First-principles data

With PBE0, we obtain for Ca₆SSe₃Te₂ (C2/m, #12) a calculated band gap Eg of 3.22 eV. Calculations on YSc2Pd3 (P4/mmm) (at 2.5 GPa) with SCAN yield a calculated band gap Eg of 0.00 eV. Calculations on Ta₂Sn₃Te₁₀ (P-3m1, #164) (+3% isotropic strain within the (0001) plane) with HSE06+D3(BJ) yield a calculated band gap Eg of 0.00 eV. With HSE06+D3(BJ), we obtain for ZnSnO2 (Imma) a calculated band gap Eg of 2.10 eV. Calculations on BaAu2SnTe3Se (P1) with HISS yield a calculated band gap Eg of 1.49 eV. With HISS, we obtain for Ba₂UZnO₆ (Fm-3m, #225) (+4.5% isotropic strain within the (001) plane) a calculated band gap Eg of 4.42 eV. With LDA (VWN), we obtain for TaCoNi₂ (Amm2, #38) a calculated band gap Eg of 0.00 eV. Calculations on Hf₅MoIr₄ (P4/mmm, #123) with HISS yield a calculated band gap Eg of 0.00 eV. Calculations on Nb₂V₂B₃ (C2/m, #12) (lattice fixed to that of Nb₂V₂C₃) with HSE12s+SOC yield a calculated band gap Eg of 0.00 eV. Calculations on ZrSn2S2Se4 (Cm) with rev-vdW-DF2 yield a calculated band gap Eg of 0.15 eV. Calculations on Kr (Fm-3m) with PBEsol+D3 yield a calculated band gap Eg of 7.16 eV. In experiments on Kr (solid), the band gap is 11.6 eV (direct). Calculations on MoPt₂Se₅Te (Cm, #8) (uniaxial strain ε = -0.75% along [010]) with DFT (LDA) (remark: doubtful: the gap is so narrow that the bands may be crossed or inverted) yield a calculated band gap Eg of 0.07 eV. With hybrid DFT (HSE06), we obtain for ZnGa₂SnN₄ (Pm, #6) a calculated band gap Eg of 1.54 eV. With revTPSS, we obtain for Ga4Sb3As7 (R3) (remark: doubtful: the gap is so narrow that the bands may be crossed or inverted) a calculated band gap Eg of 0.14 eV. Calculations on Ag₂Te₂Se (C2/m, #12) (-3% isotropic strain within the (001) plane) with hybrid DFT (HSE06) yield a calculated band gap Eg of 0.00 eV. Calculations on TaNbNi2Si2 (Pmn21) (at 12 GPa) with hybrid DFT (HSE06) yield a calculated band gap Eg of 0.00 eV. Calculations on Y₆ScInN₈ (P2/m, #10) with GW (G0W0 from HSE06) yield a calculated band gap Eg of 1.46 eV. With B3PW91, we obtain for Y₆WSe₁₂ (R-3, #148) a calculated band gap Eg of 1.12 eV. With hybrid DFT (HSE06), we obtain for La₃Ru₂Pb₃ (C2/m, #12) a calculated band gap Eg of 0.00 eV. With revTPSS, we obtain for Rb₂MnBr₄ (Fmmm, #69) (uniaxial strain ε = +2% along [001]) a calculated band gap Eg of 2.63 eV. With HSEsol, we obtain for HfMoWN₃ (Imm2, #44) (external pressure of 5 GPa) a calculated band gap Eg of 0.00 eV. With GW (G0W0 from PBEsol), we obtain for hcp platinum a calculated band gap Eg of 0.00 eV. As measured, Pt (phase not stated) has a band gap of 0 eV (a metal, no gap). Calculations on Cu₂CrSe₄ (I-42m, #121) (+2% strain along the [001] axis, no transverse cell relaxation) with r2SCANh yield a calculated band gap Eg of 0.77 eV. With optB86b-vdW, we obtain for Nb₃C (Cmcm, #63) a calculated band gap Eg of 0.00 eV. With DFT (LDA), we obtain for SnGe4Si7 (Cm) (-3% biaxial strain in the (010) plane) a calculated band gap Eg of 0.00 eV. With hybrid DFT (HSE06), we obtain for RuNi₅ (Amm2, #38) (+2.4% isotropic strain within the (010) plane) a calculated band gap Eg of 0.00 eV. With DFT (LDA), we obtain for rock-salt lanthanum antimonide (Fm-3m, #225) a calculated band gap Eg of 0.00 eV. Experiment gives LaSb (Fm-3m) a band gap of 0 eV (NaCl type, a metal, no gap). Calculations on FeNi₉Pd₂ (P4/mmm, #123) with TM yield a calculated band gap Eg of 0.00 eV. With MS-PBEl, we obtain for Cd₃Zn₃SeTe₅ (P2/m, #10) (external pressure of 6 GPa) a calculated band gap Eg of 0.00 eV. With HSE12s, we obtain for Mg₂Sn₂PAs₃ (P1, #1) a calculated band gap Eg of 1.49 eV. Calculations on C₈H₇BrO₂Ru (P-1, #2) (external pressure of 6 GPa) with GW (G0W0 from r2SCAN) yield a calculated band gap Eg of 4.41 eV. With hybrid DFT (HSE06), we obtain for Mg2YbWO6 (R3) (remark: 4f levels left out) a calculated band gap Eg of 4.94 eV.